Calculated properties

According to r²SCAN, Co2Ag3Al2 in C2/m has a volume of 14.3 Å³ per atom.
At the GGA-PBEsol level, Co2 Cu1 Zr3 in Cmmm shows a volume of 15.9 Å³ per atom.
According to r²SCAN, Mg5 S1 Te5 Zn1 in P3m1 has a volume of 30.9 Å³ per atom.
At the PET-MAD-S 1.6 (machine-learned potential) level, Cd1 Mg2 Se4 Sn1 in C2/m (-1.5% isotropic strain within the (010) plane) shows a volume of 22.4 Å³ per atom.
According to LDA, Cu1 Fe3 in Pmm2 (remark: doubtful) has a volume of 10.1 Å³ per atom.
At the SevenNet-0 (machine-learned potential) level, Cr1 Mg1 Ru2 Zn1 in Pmmn (+2.25% isotropic strain within the (100) plane) shows a volume of 14.4 Å³ per atom.
At the GGA-PBEsol level, Cr1 Nb1 Ta1 Ti1 W4 in R-3m (R-3m-ordered, unlike-pair fraction 100%) shows a volume of 15.5 Å³ per atom.
According to HSE, Rh1 Sn4 in P3<sub>1</sub>21 (-1% isotropic strain within the (11-20) plane) has a volume of 22.8 Å³ per atom.